{"compound": "La2CoCuN", "space_group": "P4/mmm", "method": "DFT-r2SCAN", "real part of the dielectric function at 633 nm": 0.15, "ε″(633 nm)": 17}
{"compound": "Ba-Ir-Pt-Sn compound Ba₂IrPtSn₄", "space_group": "Amm2", "method": "DFT-r2SCAN", "real part of the dielectric function at 633 nm": 2.4, "ε″(633 nm)": 13}